DFT results

Ru (0001), bare, reaction HfCl4 → HfCl3* + Cl* at a full inhibitor layer of aniline (bound by aniline → C6H6N* + ½ H2; 1.9 per nm²), 1.57 nm² supercell, gas pressure 10 Pa
functional: transition-state theory on rev-vdW-DF2//r²SCAN+rVV10
remark: not checked against measurements; the product can fall back, so it assumes a further step that takes 1 s; with estimated vibrations
log10 of the net rate per site in s⁻¹, ignoring competing reactions (150 °C): 2.7
log10 of the net rate per site in s⁻¹, ignoring competing reactions (250 °C): 2.3
log10 of the net rate per site in s⁻¹, ignoring competing reactions (350 °C): 2.0

polar orthorhombic (Pca21) ZrO2 with Ti on 6.25% of the cation sites, (111) film at 0% biaxial strain, one quasi-random Zr30Ti2O64 cell, lowest unconstrained path found for polarization reversal in 32 formula units
functional: HSE06 on r²SCAN+rVV10 geometries
remark: not checked against measurements
switching barrier: 25.4 meV per formula unit

cubic GaAs, interstitial La diffusion, path: the lowest for long-range travel, charge +3
functional: PBEsol
remark: the same calculation in r2SCAN missed its lab check
migration volume (positive if pressure raises the barrier): 4.1 Å³
slope of the migration barrier with tensile biaxial strain in the (001) plane (minimum over orientations): -45 meV/%
slope of the migration barrier with tensile biaxial strain in the (001) plane (maximum over orientations): 33 meV/%
slope of the migration barrier with tensile strain under uniaxial stress along [110] (minimum over orientations): -29 meV/%
slope of the migration barrier with tensile strain under uniaxial stress along [110] (maximum over orientations): 61 meV/%

aminated m-HfO2(001) with 3.8 bridging NH2/nm² and 3.8 bridging OH/nm², inhibitor layer of butanethiol (bound by BuSH + NH2* → C4H9S* + NH3), A = 1.06 nm² per cell
functional: rev-vdW-DF2//r²SCAN+rVV10
remark: r2SCAN+rVV10 missed its lab check on layers' densities and losses; the slab has a lower form
saturation coverage (until sites run out or further molecules gain over 0.5 eV less than the first): 3.8 molecules per nm²

ZrO2 (polar orthorhombic Pca2₁) doped with Sr on 3.12% of the cation sublattice and charge-balanced by vacancies on 1.56% of O sites, -3% biaxially strained (111) film, disorder represented by a single Zr31SrO63 SQS, concerted polarization flip via Pbcm as the oxygens pass between cations from one side of their plane to the other
functional: HSE06 on r²SCAN+rVV10 geometries
calculated band gap (at the transition state): 4.87 eV

elementary step *HI + *O → *OH + *I on the Si-terminated (011) surface of PtSi (lattice parameters b < a < c)
functional: harmonic transition-state theory on rev-vdW-DF2
remark: this method missed its lab check on barriers; the surface itself rearranges
log10 of the forward rate constant in s⁻¹ (200 °C, per site at unit coverages): 12.0
log10 of the forward rate constant in s⁻¹ (300 °C, per site at unit coverages): 11.9
log10 of the forward rate constant in s⁻¹ (400 °C, per site at unit coverages): 11.8
log10 of the backward rate constant in s⁻¹ (300 °C, per site at unit coverages): -7.8

the reaction CHOH* → COH* + H* on Si-terminated NbSi2(10-12)
functional: harmonic transition-state theory on rev-vdW-DF2
remark: this method missed its lab check on barriers
log10 of the backward rate constant in s⁻¹ (300 °C, per site at unit coverages): 7.2

clean Mo(100) surface after uptake of 20.2 F atoms/nm², reaction 1/2 F2(g) → F(surface), surface area of 0.79 nm² per cell
functional: r²SCAN+rVV10
remark: this method missed its lab check; a rebuilt layer, which a real surface needn't reach; r2SCAN+rVV10's magnetism here may be an artefact
mean reaction energy (from zero up to this coverage): -3.95 eV
mean reaction energy (from 15.2 per nm² up to this coverage): -3.09 eV

amorphous mixed oxide of indium, gallium and zinc in the atomic proportions 4:2:3, In atom (neighbours O at 2.15, 2.17, 2.27, 2.28 and 2.31 Å; H at 1.80 Å; nearest metal In at 3.04 Å; 1.8 Å from the defect) at interstitial H (charge -1; as H on metal; nearest metals In at 1.8 Å, Zn at 2.3 Å, In at 2.8 Å, Zn at 3.0 Å and Zn at 3.1 Å)
functional: HSE06 ΔSCF on r²SCAN geometries
remark: not checked against measurements; a learned potential made the glass; usually not the lowest form at this charge; without the cell's charged background, about 0.2 eV higher per unit of positive charge
core-level In 3d binding-energy shift (relative to its element's mean in the defect-free film): -0.12 eV

Na + V system (two neutral atoms in free space), lowest state found, V(r)/(Z_1Z_2e²/4πε_0r)
functional: scalar-relativistic r²SCAN
remark: not checked against measurements; r2SCAN's free V atom has a configuration that isn't the lowest in CCSD(T)
screening function (0.7 Å apart): 0.0367
screening function (0.8 Å apart): 0.0278
screening function (0.9 Å apart): 0.0214
screening function (1 Å apart): 0.0157
screening function (1.1 Å apart): 0.0112
screening function (1.2 Å apart): 0.00788

Al7BN8 (Cm), Hf on B's site, an ordered alloy
functional: DD-RSH-CAM
remark: a lower state may be missing; a further charge may be stable; this method missed its lab check
highest stable charge: 1 e

amorphous mixed oxide of indium, gallium and zinc in the atomic proportions 2:1:1, In atom (bonded to 5 O; 2.87 Å from the defect) at an O vacancy holding two H (charge 0; as two H on metals; the missing O was bonded to 1 In, 1 Ga and 1 Zn; nearest metals Zn at 1.5 Å, Ga at 2.0 Å, In at 2.2 Å, Ga at 2.8 Å and Zn at 3.7 Å)
functional: r2SCAN
remark: such values missed their lab check, which had only other elements; a learned potential made the glass
quadrupole coupling C_Q of ¹¹⁵In: 314 MHz
field-gradient asymmetry η: 0.41

AlN (wurtzite), Sc content 4.17% of cation sites, zero stress, single Al46Sc2N48 SQS, homogeneous polarization switching via the nonpolar h-BN-like phase
functional: LDA
remark: not checked against measurements
switching barrier: 171.1 meV per formula unit
energy of the reversed state relative to the start, with the dopants left in place: 0.0 meV per formula unit

Ni/Si-terminated NiSi(111) with adsorbed SiCl2N(CH3)2
functional: rev-vdW-DF2
remark: this method missed its lab check
formation energy (against CH4(g), NH3(g), SiH4(g), HCl(g) and H2(g)): -2.03 eV

beta-Si3N4 (P63/m), P on Si's site, charge -1, atom: N with 2 Si at 1.62 Å, 1.8 Å from the defect
functional: r2SCAN
Bader charge of N (ground state): -2.21 e
change in the Bader charge of N (from the perfect crystal): 0.10 e

a-InGaZnO4 obtained at a quenching rate of 3 K ps⁻¹, O atom (bonded to 2 In, 1 Ga and 1 Zn at 1.83 to 2.26 Å), quenched structure 2, no defects
functional: r2SCAN
remark: such values missed their lab check; a learned potential made the glass
quadrupole coupling C_Q of ¹⁷O: 3.89 MHz
field-gradient asymmetry η: 0.70